When a surface O atom (bonded to 3 Al; accepting an H bond from O; 2.9 Å below the adsorbate-free surface's top heavy atom) beside intact adsorbed SiH2 on OH-terminated amorphous Al₂O₃ (7.2 OH nm⁻²) (adsorbate coverage of 0.90 per nm²) is calculated with r²SCAN ΔSCF on r²SCAN+rVV10 geometries (remark: its lab check passed, but had no case like this; one small patch, and a learned potential made the glass; the surface is metastable, as it has a lower form; at best metastable, as a reacted form is lower; a bond of the surface opens), the binding energy E_b of the oxygen 1s level with respect to the vacuum level of the surface without adsorbates (calibrated to one measured line) is 535.98 eV, the O 1s core-level shift with respect to the substrate line is -0.05 eV, the initial-state contribution to the substrate-referenced oxygen 1s binding-energy shift is -0.11 eV and the final-state relaxation term in BE(O 1s) − BE(substrate O 1s) is 0.06 eV. When an O atom (in C3H6O2; bonded to C, and to Si of the surface) of reacted EtCOOH (turned into C4H9O2 (with CH3 from the slab, on Si)) on α-cristobalite SiO₂(101) surface with 2.4 OSi(CH3)3 and 2.4 OH groups per nm² (adsorbate coverage of 0.61 per nm²) is calculated with r²SCAN ΔSCF on r²SCAN+rVV10 geometries (remark: its lab check passed, but had no case like this; one of several forms of this termination; other products may be lower), the binding energy E_b of the oxygen 1s level with respect to the vacuum level of the surface without adsorbates (calibrated to one measured line) is 536.37 eV, the O 1s core-level shift with respect to the substrate line is -0.89 eV, the initial-state contribution to the substrate-referenced oxygen 1s binding-energy shift is -0.74 eV and the final-state relaxation term in BE(O 1s) − BE(substrate O 1s) is -0.15 eV. We ran HSE06 ΔSCF on r²SCAN+rVV10 geometries on a surface O atom (bonded to 4 Hf; 2.9 Å below the surface's top heavy atom; one of 8 alike) of monoclinic HfO₂(001) after amination, with bridge-bonded NH₂ at 3.8 nm⁻² and bridge-bonded OH at 3.8 nm⁻² (remark: its lab check passed, but had no case like this; the surface is metastable, as it has a lower form) and found that its O 1s core ionization energy (vacuum-level reference, calibrated using one measured peak) is 535.07 eV and its O 1s core-level shift with respect to the substrate line is 0.37 eV.